First-principles data

| formula | symmetry | method | result |
|---|---|---|---|
| PaCoTe2 | P1 | r2SCAN+rVV10 | effective hole mass 3° away from the [01−1] direction 0.39 m_e; m* of holes at 4° from the normal to (100) 1.3 m_e; effective hole mass 23° away from the [011] direction 5.0 m_e |
| aluminum nitride | R3m | r2SCAN meta-GGA | in-plane (ab) hole effective mass 4.0 m_e; effective hole mass along the crystallographic c axis 0.82 m_e |
| Hf2ON2 | P1 | r2SCAN meta-GGA | effective hole mass 11° away from the [011] direction 1.0 m_e; effective hole mass 11° away from the [01−1] direction 2.7 m_e; m* of holes at 6° from the normal to (100) 3.5 m_e |
| Cu2ZnSiTeSe3 | Cm | r2SCAN meta-GGA | hole effective mass along the b axis 0.24 m_e; hole effective mass m_h* at 6° from the (001) normal 0.76 m_e; effective mass of holes at 6° to the a-axis 4.9 m_e |
| C12H16O2 | P21/c | r2SCAN+rVV10 | effective hole mass 14° away from the [10−1] direction 3.6 m_e; effective hole mass 17° away from the [101] direction 9.8 m_e; hole effective mass along the b axis 17 m_e |
| C14H10CuN4O6S2 | P-1 | r2SCAN+rVV10 | hole effective mass along the a axis 2.2 m_e |
| AgY3SiSe7 | P63 | r2SCAN meta-GGA | in-plane (ab) hole effective mass 0.72 m_e; effective hole mass along the crystallographic c axis 3.3 m_e |
| Na2LuMoO8P | Ibca | r2SCAN meta-GGA | hole effective mass along the a axis 5.7 m_e; hole effective mass along the b axis 17 m_e; effective hole mass along the crystallographic c axis 48 m_e |